DFT results

With r2SCAN+rVV10, we obtain for Au_6 cluster on the clean GaAs(110) surface (unreacted with the surface) (remark: this method missed its lab check; the flat form isn't level) an energy of the heaped or upright form less the flat-lying form of 0.25 eV. Calculations on homoepitaxial Al cluster of 4 atoms on Al(111) (unreacted with the surface) with r2SCAN+rVV10 (remark: this method missed its lab check) yield an energy of the heaped or upright form less the flat-lying form of 0.51 eV. With r2SCAN+rVV10, we obtain for indium cluster (n = 6) on a bare monoclinic-phase HfO2(-111) substrate (unreacted with the surface) (remark: this method missed its lab check; a larger cell may hold a lower, longer shape; the flat form isn't level) an energy of the heaped or upright form less the flat-lying form of 0.24 eV. With RPBE, we obtain for Al5/Ta(110) (unreacted with the surface) (remark: the same calculation in r2SCAN+rVV10 missed its lab check) an energy of the heaped or upright form less the flat-lying form of 0.31 eV. With rev-vdW-DF2, we obtain for Mo_4 cluster on uncovered β-Si3N4(0001) (unreacted with the surface) (remark: the same calculation in r2SCAN+rVV10 missed its lab check; an atom lies within the surface; the surface is metastable, as it has a lower form; the flat form isn't level) an energy of the heaped or upright form less the flat-lying form of -0.83 eV. Calculations on a 2-atom Sb cluster on CH3-terminated Si(111), with one CH3 per top-layer Si atom (unreacted with the surface) with HSE06+D3(BJ)//r2SCAN+rVV10 (remark: the same calculation in r2SCAN+rVV10 missed its lab check) yield an energy of the heaped or upright form less the flat-lying form of 0.10 eV. With RPBE, we obtain for Ta4/Ru(0001) (unreacted with the surface) (remark: the same calculation in r2SCAN+rVV10 missed its lab check) an energy of the heaped or upright form less the flat-lying form of 1.61 eV. Calculations on a 5-atom Ru cluster on bare TiN(100) (unreacted with the surface) with PBEsol (remark: the same calculation in r2SCAN+rVV10 missed its lab check) yield an energy of the heaped or upright form less the flat-lying form of -0.69 eV. With rev-vdW-DF2, we obtain for a 4-atom Pt cluster on bare GaN(10-10) (unreacted with the surface) (remark: the same calculation in r2SCAN+rVV10 missed its lab check) an energy of the heaped or upright form less the flat-lying form of 0.36 eV. With PBEsol, we obtain for Fe_6/ML-MoS2 (ML = monolayer) (unreacted with the surface) (remark: the same calculation in r2SCAN+rVV10 missed its lab check; its magnetic state differs between methods; the flat form isn't level) an energy of the heaped or upright form less the flat-lying form of -1.38 eV. With r2SCAN+rVV10, we obtain for ZnO(10-10)-supported Ir_2 (clean surface, wurtzite phase) (unreacted with the surface) (remark: this method missed its lab check; rests on an intact structure that is metastable against reacting with the surface) an energy of the heaped or upright form less the flat-lying form of 1.19 eV. With rev-vdW-DF2, we obtain for Zn_3 cluster on the clean AlN(10-10) surface (unreacted with the surface) (remark: the same calculation in r2SCAN+rVV10 missed its lab check; the flat form isn't level) an energy of the heaped or upright form less the flat-lying form of 0.30 eV. Calculations on Mn_4/ML-WS2 (ML = monolayer) (unreacted with the surface) with HSE06+D3(BJ)//r2SCAN+rVV10 (remark: the same calculation in r2SCAN+rVV10 missed its lab check) yield an energy of the heaped or upright form less the flat-lying form of -0.02 eV. With RPBE, we obtain for Ru_3 cluster on the clean NiAl(110) surface (unreacted with the surface) (remark: the same calculation in r2SCAN+rVV10 missed its lab check; its magnetic state differs between methods) an energy of the heaped or upright form less the flat-lying form of 1.35 eV. Calculations on a 4-atom Ag cluster on Cu(111) (unreacted with the surface) with PBEsol (remark: the same calculation in r2SCAN+rVV10 missed its lab check) yield an energy of the heaped or upright form less the flat-lying form of 0.66 eV. Calculations on Ti_4/ML-WSe2 (ML = monolayer) (unreacted with the surface) with rev-vdW-DF2 (remark: the same calculation in r2SCAN+rVV10 missed its lab check) yield an energy of the heaped or upright form less the flat-lying form of -0.68 eV. Calculations on an adsorbed titanium cluster of 5 atoms on graphene (unreacted with the surface) with r2SCAN+rVV10 (remark: this method missed its lab check) yield an energy of the heaped or upright form less the flat-lying form of -0.92 eV. With rev-vdW-DF2, we obtain for Ir_4 adsorbed on a 2D h-BN monolayer (unreacted with the surface) (remark: the same calculation in r2SCAN+rVV10 missed its lab check; the flat form may be barely stable, or a saddle; the flat form isn't level) an energy of the heaped or upright form less the flat-lying form of -1.09 eV. Calculations on Al_6 cluster on the bare WC(0001) surface with W as the outermost layer (unreacted with the surface) with RPBE (remark: the same calculation in r2SCAN+rVV10 missed its lab check; a much lower form may have been missed; a larger cell may hold a lower, longer shape; the heaped form may be barely stable, or a saddle) yield an energy of the heaped or upright form less the flat-lying form of 2.87 eV. Calculations on the Ta_4 cluster on a 1T-HfS2 monolayer (unreacted with the surface) with HSE06+D3(BJ)//r2SCAN+rVV10 (remark: the same calculation in r2SCAN+rVV10 missed its lab check; rests on an intact structure that is metastable against reacting with the surface; the program warned about an electronic state; the flat form isn't level) yield an energy of the heaped or upright form less the flat-lying form of -0.15 eV. Calculations on a supported Cu_3 cluster on a (2×1)-reconstructed Si0.5Ge0.5(100) slab with fully H-capped dimers (one H on each of the two atoms) (unreacted with the surface) with r2SCAN+rVV10 (remark: this method missed its lab check; rests on an intact structure that is metastable against reacting with the surface; the flat form isn't level) yield an energy of the heaped or upright form less the flat-lying form of 0.36 eV. With rev-vdW-DF2, we obtain for Cu_n (n = 6) on an α-cristobalite SiO2(101) slab with 4.9 surface Si-H bonds per nm² (unreacted with the surface) (remark: the same calculation in r2SCAN+rVV10 missed its lab check; rests on an intact structure that is metastable against reacting with the surface; the flat form isn't level) an energy of the heaped or upright form less the flat-lying form of -0.44 eV. Calculations on a 4-atom Ni cluster on hydroxylated α-Al2O3(0001), with 15.3 bridging OH per nm² (unreacted with the surface) with r2SCAN+rVV10 (remark: this method missed its lab check; may include a change of the surface itself; the flat form isn't level) yield an energy of the heaped or upright form less the flat-lying form of -0.57 eV. Calculations on Ti_5 cluster on the clean ZrN(100) surface (unreacted with the surface) with PBEsol (remark: the same calculation in r2SCAN+rVV10 missed its lab check) yield an energy of the heaped or upright form less the flat-lying form of -0.14 eV.